Calculated properties

When calcium replacing tin (Ca_{Sn}) in cassiterite (SnO2) (charge 0, spin 1, about C2v symmetry, nucleus: Sn with 6 O at 2.00 to 2.13 Å, 2.13 Å from the atom with the most spin, mean of 2 alike) is calculated with r2SCAN on HSE06 geometries, the integrated spin magnetization in the atom's Voronoi volume is -0.007 electrons. We ran r2SCAN on HSE06 geometries on indium replacing silicon (In_{Si}) in 4H-SiC (4H polytype, charge 0, spin 1/2, on the hexagonal site of Si, about C1 symmetry, nucleus: C with 4 Si at 1.88 to 1.89 Å, 6.39 Å from the atom with the most spin) and found that its integrated spin magnetization in the atom's Voronoi volume is 0.074 electrons. When the magnesium-magnesium pair (Mg_{Hf}–Mg_{Hf}) in o-HfO2 (space group Pca21) (charge -1, spin 1/2, about C1 symmetry, nucleus: Hf with 7 O at 2.06 to 2.28 Å, 4.14 Å from the atom with the most spin) is calculated with DD-PBE0 on HSE06 geometries (remark: this charge is never the stable one; the electron may be partly the host's own), the integrated spin magnetization in the atom's Voronoi volume is 0.000 electrons. When technetium replacing zirconium (Tc_{Zr}) in monoclinic ZrO2 (space group P21/c) (charge 0, spin 3/2, about C1 symmetry, nucleus: Tc with 6 O at 1.94 to 2.16 Å, part of the defect and with the most spin) is calculated with PBEsol on HSE06 geometries, the integrated spin magnetization in the atom's Voronoi volume is 2.263 electrons. We ran r2SCAN on HSE06 geometries on Cd on Ga's site next to Mg on Ga's site in zinc-blende GaP (space group F-43m) (charge -1, spin 1/2, about Cs symmetry, nucleus: P with 4 Ga at 2.35 to 2.37 Å, 3.75 Å from the atom with the most spin, mean of 2 alike) and found that its integrated spin magnetization in the atom's Voronoi volume is 0.020 electrons. When the hafnium-zinc pair (Hf_{Al}–Zn_{Al}) in alpha-Al2O3 (space group R-3c) (charge -1, spin 1/2, about C1 symmetry, nucleus: Hf with 6 O at 1.96 to 2.20 Å, part of the defect and with the most spin) is calculated with PBEsol on HSE06 geometries, the integrated spin magnetization in the atom's Voronoi volume is 0.548 electrons. When the vacancy-vacancy pair (V_{O}–V_{O}) in InGaZnO4 (space group P2/m) (Ga and Zn ordered in rows, charge +1, spin 1/2, on the O site with 3 In and 1 Zn at a mean 2.12 Å and the O site with 3 In and 1 Zn at a mean 2.12 Å, about C2h symmetry, nucleus: O with 1 Zn at 1.98 Å and 3 In at 2.15 to 2.17 Å, 3.91 Å from the atom with the most spin, mean of 4 alike) is calculated with r2SCAN on HSE06 geometries (remark: this charge is never the stable one), the integrated spin magnetization in the atom's Voronoi volume is 0.012 electrons. We ran DD-PBE0 on HSE06 geometries on zirconium replacing aluminum (Zr_{Al}) in wurtzite AlN (space group P63mc) (charge 0, spin 1/2, about Cs symmetry, nucleus: Al with 4 N at 1.85 to 1.90 Å, 3.2 Å from the atom with the most spin, mean of 2 alike) and found that its integrated spin magnetization in the atom's Voronoi volume is 0.007 electrons. When arsenic replacing indium (As_{In}) in zinc-blende InP (space group F-43m) (charge +1, spin 1/2, about Td symmetry, nucleus: In with 4 P at 2.56 to 2.57 Å, 6.5 Å from the atom with the most spin, mean of 12 alike) is calculated with PBEsol on HSE06 geometries, the integrated spin magnetization in the atom's Voronoi volume is 0.003 electrons. When the boron-phosphorus pair (B_{Si}–P_{Si}) in Si2N2O (space group Cmc21) (charge +1, spin 1/2, about C1 symmetry, nucleus: Si with 1 O at 1.60 Å and 3 N at 1.70 to 1.81 Å, 1.81 Å from the atom with the most spin) is calculated with DD-PBE0 on HSE06 geometries (remark: not fully relaxed), the integrated spin magnetization in the atom's Voronoi volume is -0.003 electrons. When the silicon-yttrium pair (Si_{La}–Y_{La}) in hexagonal La2O3 (space group P-3m1) (charge 0, spin 1/2, about Cs symmetry, nucleus: Y with 7 O at 2.19 to 2.96 Å and 1 Si at 3.19 Å, part of the defect and with the most spin) is calculated with HSE06 (remark: this charge is never the stable one), the integrated spin magnetization in the atom's Voronoi volume is 0.128 electrons, the s-projected spin magnetization within the atom's PAW sphere is 0.005 electrons, the p-orbital spin population in the atom's PAW sphere is 0.010 electrons, the d-projected spin magnetization within the atom's PAW sphere is 0.083 electrons and the atomic f spin population ρ_f (PAW sphere) is 0.003 electrons. When the fluorine-phosphorus pair (F_{N}–P_{N}) in hexagonal GaN (charge +1, spin 1/2, about C1 symmetry, nucleus: F with 3 Ga at 1.99 to 2.29 Å, part of the defect, 2.53 Å from the atom with the most spin) is calculated with r2SCAN on HSE06 geometries (remark: this charge is never the stable one), the integrated spin magnetization in the atom's Voronoi volume is 0.102 electrons. We ran PBEsol on HSE06 geometries on the fluorine-silicon pair (F_{O}–Si_{Ge}) in α-quartz GeO2 (space group P3121) (charge 0, spin 1/2, about C1 symmetry, nucleus: F with 1 Si at 1.60 Å, part of the defect, 2.54 Å from the atom with the most spin) (remark: this charge is never the stable one) and found that its integrated spin magnetization in the atom's Voronoi volume is 0.087 electrons. We ran r2SCAN on HSE06 geometries on the carbon-carbon pair (C_{O}–C_{O}) in monoclinic Ga2O3 (charge +1, spin 1/2, on the O site with 3 Ga at a mean 1.91 Å and the O site with 3 Ga at a mean 1.91 Å, about Ci symmetry, nucleus: C with 1 C at 1.30 Å and 2 Ga at 1.97 to 2.13 Å, part of the defect and with the most spin, mean of 2 alike) and found that its integrated spin magnetization in the atom's Voronoi volume is 0.226 electrons. When In on Si's site next to Pt on Si's site in diamond cubic Si (space group Fd-3m) (charge 0, spin 1/2, about Cs symmetry, nucleus: Si with 1 Pt at 2.34 Å and 3 Si at 2.34 to 2.35 Å, with the most spin) is calculated with r2SCAN on HSE06 geometries, the integrated spin magnetization in the atom's Voronoi volume is 0.196 electrons. When vanadium (V, which isn't a vacancy) on Hf's site in HfSiO4 (space group I41/amd) (charge -2, spin 3/2, about C2v symmetry, nucleus: V with 6 O at 2.12 to 2.22 Å, part of the defect and with the most spin) is calculated with r2SCAN on HSE06 geometries, the integrated spin magnetization in the atom's Voronoi volume is 2.704 electrons. We ran r2SCAN on HSE06 geometries on iron at a substitutional site (Fe_{C}) in cubic diamond (C) (charge +1, spin 1/2, about D2d symmetry, nucleus: C with 4 C at 1.54 Å, 3.56 Å from the atom with the most spin, mean of 2 alike) and found that its integrated spin magnetization in the atom's Voronoi volume is 0.000 electrons. When iridium replacing indium (Ir_{In}) in bixbyite In2O3 (space group Ia-3) (charge +1, spin 1/2, on the In site with 6 O at a mean 2.18 Å, about Ci symmetry, nucleus: In with 6 O at 2.11 to 2.29 Å, 3.35 Å from the atom with the most spin, mean of 2 alike) is calculated with DD-PBE0 on HSE06 geometries, the integrated spin magnetization in the atom's Voronoi volume is 0.011 electrons. When Fe on Mg's site in MgO (space group Fm-3m) (charge 0, spin 2, about C2h symmetry, nucleus: Fe with 6 O at 2.12 to 2.15 Å, part of the defect and with the most spin) is calculated with HSE06, the integrated spin magnetization in the atom's Voronoi volume is 3.679 electrons, the s-projected spin magnetization within the atom's PAW sphere is 0.014 electrons, the p-orbital spin population in the atom's PAW sphere is 0.015 electrons and the d-projected spin magnetization within the atom's PAW sphere is 3.615 electrons. When the gallium-vacancy pair (Ga_{As}–V_{As}) in zinc-blende GaAs (space group F-43m) (charge +2, spin 1/2, about Cs symmetry, nucleus: Ga with 4 Ga at 2.35 to 2.46 Å, part of the defect and with the most spin) is calculated with PBEsol on HSE06 geometries (remark: probably depends on the cell's size), the integrated spin magnetization in the atom's Voronoi volume is 0.167 electrons. When Ge on Y's site in cubic Y2O3 (space group Ia-3) (charge 0, spin 1/2, on the Y site with 6 O at a mean 2.28 Å, about C3 symmetry, nucleus: Y with 6 O at 2.27 to 2.32 Å, 5.45 Å from the atom with the most spin, mean of 3 alike) is calculated with r2SCAN on HSE06 geometries (remark: this charge is never the stable one), the integrated spin magnetization in the atom's Voronoi volume is 0.000 electrons. When the scandium-titanium pair (Sc_{Hf}–Ti_{Hf}) in ordered Hf0.5Zr0.5O2 (space group Pc) (polar orthorhombic phase, Hf and Zr in alternate (001) planes, charge 0, spin 1/2, about C1 symmetry, nucleus: Sc with 7 O at 2.10 to 2.32 Å, part of the defect, 2.16 Å from the atom with the most spin) is calculated with r2SCAN on HSE06 geometries (remark: a lower, rearranged state exists), the integrated spin magnetization in the atom's Voronoi volume is -0.011 electrons. When interstitial chromium (Cr_{i}) in zinc-blende Si0.5Ge0.5 (an ordered alloy, charge +1, spin 5/2, about Td symmetry, nucleus: Ge with 4 Si at 2.39 to 2.40 Å, 4.9 Å from the atom with the most spin, mean of 4 alike) is calculated with r2SCAN on HSE06 geometries, the integrated spin magnetization in the atom's Voronoi volume is 0.008 electrons. We ran DD-PBE0 on HSE06 geometries on the vacancy-fluorine pair (V_{Ge}–F_{i}) in alpha-Ge (at the measured lattice, charge -1, spin 1, about Cs symmetry, nucleus: Ge with 4 Ge at 2.45 to 2.50 Å, 2.5 Å from the atom with the most spin, mean of 2 alike) (remark: the ground state is unsure; probably depends on the cell's size) and found that its integrated spin magnetization in the atom's Voronoi volume is 0.040 electrons.